First-principles data

Task: estimate the PBEsol+SOC result for tetragonal Sr2Au4AgSn3 (P-4m2, no. 115).
Answer: DOS within ~0.2 eV of EF 0.363 states/eV per atom

Q: What does r²SCAN give for tetragonal Au5Zn4Sn (P4/mmm, no. 123) (remark: doubtful)?
A: The DOS within ~0.2 eV of EF is 0.264 states/eV per atom.

Task: estimate the r2SCAN+SOC result for Pb2Ge3C (P3m1) (on the lattice of Sn2Ge3C).
Answer: DOS within ~0.2 eV of EF 0.133 states/eV per atom

Q: What does GGA-PBEsol give for hexagonal Hf3AgCu2Zn3 (P-62m, no. 189)?
A: The DOS within ~0.2 eV of EF is 0.651 states/eV per atom.

Q: What does optB88-vdW give for orthorhombic TaW5Mo (Fmm2, no. 42)?
A: The DOS within ~0.2 eV of EF is 0.423 states/eV per atom.

Task: estimate the vdW-DF-cx result for orthorhombic Mg6Pd2AlGa (Pmm2, no. 25) (+0.5% uniaxial strain along [010]).
Answer: DOS within ~0.2 eV of EF 0.365 states/eV per atom

Task: estimate the r²SCAN result for rhombohedral Hf3Mn4Al (R-3m, no. 166).
Answer: DOS within ~0.2 eV of EF 0.598 states/eV per atom, spin polarization near EF -38.39 %, Hill-averaged shear modulus GH 56.17 GPa, polycrystalline Young's modulus (Hill) 146.6 GPa, elastic tensor component C11 202.4 GPa and elastic tensor component C12 91.88 GPa

Task: estimate the PBEsol+SOC result for rhombohedral MgHf2C (R3m, no. 160).
Answer: DOS within ~0.2 eV of EF 0.613 states/eV per atom

Q: What does DFT-LDA give for monoclinic TaPdTe4 (Cm, no. 8) (+0.5% biaxial strain in the (100) plane)?
A: The DOS within ~0.2 eV of EF is 0.556 states/eV per atom.

Task: estimate the r2SCAN+SOC result for cubic MgMnRh2 (Fm-3m, no. 225) (remark: not the ground state).
Answer: DOS within ~0.2 eV of EF 0.855 states/eV per atom, largest atomic spin magnetic moment 3.870 μ_B and maximum absolute site-resolved orbital moment m_orb 0.021 μ_B

Task: estimate the vdW-DF2 result for FeCo2Pb (Fm-3m).
Answer: DOS within ~0.2 eV of EF 1.168 states/eV per atom, Fermi velocity averaged over the Fermi surface 1.945 10⁵ m/s, spin polarization near EF -68.66 % and largest atomic spin magnetic moment 2.960 μ_B

Q: What does GGA-PBEsol give for trigonal Li2MoF6 (P312, no. 149) (-1% biaxial strain in the (0001) plane)?
A: The DOS within ~0.2 eV of EF is 0.862 states/eV per atom, the spin polarization near EF is 100 %, the largest atomic spin magnetic moment is 1.677 μ_B, the elastic strain energy is 1.029 meV per atom and the half-trace of the in-plane stress tensor (compression negative) is -0.927 GPa.

Task: estimate the TPSS result for tetragonal CaAgTe2 (P4/mmm, no. 123).
Answer: DOS within ~0.2 eV of EF 0.507 states/eV per atom and Fermi velocity averaged over the Fermi surface 5.137 10⁵ m/s

Task: estimate the BEEF-vdW result for monoclinic Fe3Pd4 (C2/m, no. 12).
Answer: DOS within ~0.2 eV of EF 0.847 states/eV per atom, spin polarization near EF -70.26 % and largest atomic spin magnetic moment 3.021 μ_B

Q: What does MS0 give for NiAs-type CrTe (P63/mmc)?
A: The DOS within ~0.2 eV of EF is 0.381 states/eV per atom, the Fermi velocity averaged over the Fermi surface is 4.269 10⁵ m/s, the spin polarization near EF is 94.03 % and the largest atomic spin magnetic moment is 3.887 μ_B.
In the lab, CrTe (P63/mmc) shows an ordered moment of 2.45 μB (NiAs type, for Cr).

Task: estimate the GGA-PBEsol result for full-Heusler Co2MnGa.
Answer: DOS within ~0.2 eV of EF 0.560 states/eV per atom, Fermi velocity averaged over the Fermi surface 1.913 10⁵ m/s, spin polarization near EF 73.10 % and largest atomic spin magnetic moment 2.627 μ_B
When it is measured, the ordered moment is 3 μB (L21, for Mn).

Q: What does HSE give for orthorhombic Ir4AgCu (Amm2, no. 38) (-2.4% uniaxial strain along [010])?
A: The DOS within ~0.2 eV of EF is 0.634 states/eV per atom, the elastic strain energy is 9.228 meV per atom and the axial stress under uniaxial loading (tensile positive) is -9.006 GPa.

Q: What does r²SCAN give for orthorhombic LaZr2Pb (Cmcm, no. 63) (on the lattice of LaZr2Sn)?
A: The DOS within ~0.2 eV of EF is 0.867 states/eV per atom, the Hill-averaged shear modulus GH is 30.80 GPa, the polycrystalline Young's modulus (Hill) is 80.69 GPa, the isotropic Poisson ratio (VRH) is 0.310, the longitudinal sound speed in the polycrystalline material is 3.784 km/s and the polycrystalline shear wave velocity is 1.987 km/s.

Q: What does GGA-PBEsol give for SbTe (Fm-3m)?
A: The DOS within ~0.2 eV of EF is 0.623 states/eV per atom and the Fermi velocity averaged over the Fermi surface is 13.93 10⁵ m/s.

Q: What does HSE give for monoclinic Co6PtNi (C2/m, no. 12) (+2.4% uniaxial strain along [100], other dimensions held)?
A: The DOS within ~0.2 eV of EF is 0.382 states/eV per atom, the spin polarization near EF is -46.77 % and the largest atomic spin magnetic moment is 2.099 μ_B.

Q: What does AM05 give for In3Sb2As (I4/mmm) (+1.6% uniaxial strain along [110], other dimensions held)?
A: The DOS within ~0.2 eV of EF is 0.592 states/eV per atom.

Task: estimate the r2SCAN+SOC result for tetragonal Zr8W (I4/mmm, no. 139).
Answer: DOS within ~0.2 eV of EF 1.535 states/eV per atom

Task: estimate the AM05 result for tetragonal Cr3Pt4 (I4/mmm, no. 139).
Answer: DOS within ~0.2 eV of EF 1.021 states/eV per atom

Task: estimate the r2SCAN+SOC result for tetragonal Ti3NbFe2 (P4/mmm, no. 123).
Answer: DOS within ~0.2 eV of EF 0.534 states/eV per atom